Computed values

## marcasite-type RuAs2, ε_[001] = +1%, uniaxial
PBEsol results
energy difference ΔE with respect to the unstrained lattice: 1.165 meV atom⁻¹
uniaxial tensile stress (negative in compression): 2.334 GPa

## NaH3N3C3O3Cl in R3m, -2.25% biaxial strain in the (0001) plane
PET-OMat-S (machine-learned potential) results
energy difference ΔE with respect to the unstrained lattice: 2.479 meV atom⁻¹
average in-plane stress (tensile positive): -1.240 GPa

## GaAlSb2 in R3m, -1.2% biaxial strain in the (0001) plane
PBEsol results
energy difference ΔE with respect to the unstrained lattice: 3.542 meV atom⁻¹
average in-plane stress (tensile positive): -1.473 GPa

## MgZrIrIn in F-43m, uniaxial [110] strain of +3%, laterally clamped
TM results
energy difference ΔE with respect to the unstrained lattice: 11.68 meV atom⁻¹
uniaxial tensile stress (negative in compression): 6.819 GPa

## FeB-type TiSi in Pnma, +0.5% biaxial strain in the (001) plane
SevenNet-l3i5 (machine-learned potential) results
energy difference ΔE with respect to the unstrained lattice: 0.669 meV atom⁻¹
average in-plane stress (tensile positive): 1.434 GPa

## cubic HgTe in F-43m, (001) plane strained biaxially by -1.5%
BEEF-vdW results
energy difference ΔE with respect to the unstrained lattice: 1.546 meV atom⁻¹
average in-plane stress (tensile positive): -0.448 GPa

## SrRuO3 in I4/mcm, (110) plane strained biaxially by -0.5%
PET-OMat-S (machine-learned potential) results
energy difference ΔE with respect to the unstrained lattice: 0.719 meV atom⁻¹
average in-plane stress (tensile positive): -1.770 GPa

## open-framework Si (Si24) in Cmcm, (010) plane strained biaxially by +1%
SevenNet-0 (machine-learned potential) results
energy difference ΔE with respect to the unstrained lattice: 1.556 meV atom⁻¹
average in-plane stress (tensile positive): 1.127 GPa

## Rb3NaAuICl2 in Pm, +1.5% shear strain between [100] and [010]
r2SCAN results
energy difference ΔE with respect to the unstrained lattice: 0.153 meV atom⁻¹
tangential stress: 0.088 GPa

## Ba3SrTa2O9 in P-3m1, (10-10) plane strained biaxially by +1.2%
TM results
energy difference ΔE with respect to the unstrained lattice: 2.291 meV atom⁻¹
average in-plane stress (tensile positive): 2.126 GPa

## ScSnIO6 in P312, (0001) plane strained biaxially by +1.2%
PET-OMat-S (machine-learned potential) results
energy difference ΔE with respect to the unstrained lattice: 2.936 meV atom⁻¹
average in-plane stress (tensile positive): 2.643 GPa

## CuAl2-type Zr2Ni, ε_[110] = +1.5%, uniaxial
EAM (force field) results
energy difference ΔE with respect to the unstrained lattice: 1.603 meV atom⁻¹
uniaxial tensile stress (negative in compression): 1.899 GPa

## WSe3 in Im-3, (001) plane strained biaxially by -3%
GAM results
energy difference ΔE with respect to the unstrained lattice: 22.03 meV atom⁻¹
average in-plane stress (tensile positive): -5.175 GPa

## AgCuTl2S4 in I-42m, +3.6% biaxial strain parallel to (001), zero out-of-plane strain
PET-MAD-S 1.6 (machine-learned potential) results
energy difference ΔE with respect to the unstrained lattice: 23.52 meV atom⁻¹
average in-plane stress (tensile positive): 4.072 GPa

## rutile GeO2, uniaxial [110] strain of +2%, laterally clamped
PBEsol results
energy difference ΔE with respect to the unstrained lattice: 4.844 meV atom⁻¹
uniaxial tensile stress (negative in compression): 8.608 GPa

## CaAu2AgZn2 in P-3m1, (0001) plane strained biaxially by -2%
MACE-MPA-0 (machine-learned potential) results
energy difference ΔE with respect to the unstrained lattice: 6.556 meV atom⁻¹
average in-plane stress (tensile positive): -2.664 GPa

## chalcopyrite AgGaTe2, (110) plane strained biaxially by -1.5%
PBEsol results
energy difference ΔE with respect to the unstrained lattice: 3.423 meV atom⁻¹
average in-plane stress (tensile positive): -1.228 GPa

## ZrSe2Br2 in C2/m, (001) plane strained biaxially by -1.2%
r2SCAN+D3(BJ) results
energy difference ΔE with respect to the unstrained lattice: 2.326 meV atom⁻¹
average in-plane stress (tensile positive): -1.144 GPa

## MgCdSSe in Pmm2, +1.6% biaxial strain in the (010) plane
BEEF-vdW results
energy difference ΔE with respect to the unstrained lattice: 3.159 meV atom⁻¹
average in-plane stress (tensile positive): 1.284 GPa

## MoPtAl2 in P4/mmm, -3% biaxial strain in the (001) plane
PET-MAD-S 1.6 (machine-learned potential) results
energy difference ΔE with respect to the unstrained lattice: 28.85 meV atom⁻¹
average in-plane stress (tensile positive): -11.68 GPa

## Hf3Ge3N8 in R-3m, +3% biaxial strain parallel to (11-20), zero out-of-plane strain
PBEsol results
energy difference ΔE with respect to the unstrained lattice: 30.54 meV atom⁻¹
average in-plane stress (tensile positive): 13.08 GPa

## chalcopyrite CdGeP2, -3% biaxial strain parallel to (110), zero out-of-plane strain
r2SCAN results
energy difference ΔE with respect to the unstrained lattice: 23.53 meV atom⁻¹
average in-plane stress (tensile positive): -5.960 GPa

## Pt2Cu5Ni in I4/mmm, +2% biaxial strain parallel to (100), zero out-of-plane strain
BEEF-vdW results
energy difference ΔE with respect to the unstrained lattice: 10.19 meV atom⁻¹
average in-plane stress (tensile positive): 6.143 GPa

## Al5As4Sb in I-4m2, -1% uniaxial strain along [001]
MS1 results
energy difference ΔE with respect to the unstrained lattice: 0.587 meV atom⁻¹
uniaxial tensile stress (negative in compression): -0.750 GPa

## HgZn3S2Se2 in Pm, ε_[100] = +3%, uniaxial
PBEsol results
energy difference ΔE with respect to the unstrained lattice: 6.164 meV atom⁻¹
uniaxial tensile stress (negative in compression): 2.988 GPa

## Pd4AuSn in C2/m, ε_[001] = -1.5%, uniaxial
SevenNet-0 (machine-learned potential) results
energy difference ΔE with respect to the unstrained lattice: 0.629 meV atom⁻¹
uniaxial tensile stress (negative in compression): -0.875 GPa

## NaCl-type GaN, -3% biaxial strain parallel to (111), zero out-of-plane strain
MS2 results
energy difference ΔE with respect to the unstrained lattice: 39.62 meV atom⁻¹
average in-plane stress (tensile positive): -23.26 GPa

## Cu2GeS2Te in Imm2, +2% uniaxial strain along [010]
r2SCAN results
energy difference ΔE with respect to the unstrained lattice: 2.598 meV atom⁻¹
uniaxial tensile stress (negative in compression): 1.989 GPa

## HfTi2SiC4 in P3m1, +1.6% biaxial strain in the (0001) plane, other dimensions held
r2SCAN+D3(BJ)-ATM results
energy difference ΔE with respect to the unstrained lattice: 8.213 meV atom⁻¹
average in-plane stress (tensile positive): 6.163 GPa

## PbCd3Se3Te in Pmm2, +3% biaxial strain parallel to (010), zero out-of-plane strain
r2SCAN results
energy difference ΔE with respect to the unstrained lattice: 16.11 meV atom⁻¹
average in-plane stress (tensile positive): 2.456 GPa

## In2Ga2STe3 in P3m1, +3% biaxial strain parallel to (0001), zero out-of-plane strain
LDA results
energy difference ΔE with respect to the unstrained lattice: 14.13 meV atom⁻¹
average in-plane stress (tensile positive): 2.421 GPa

## β-Ga2O3 in C2/m, -2.4% uniaxial strain along [100]
vdW-DF2 results
energy difference ΔE with respect to the unstrained lattice: 2.952 meV atom⁻¹
uniaxial tensile stress (negative in compression): -3.220 GPa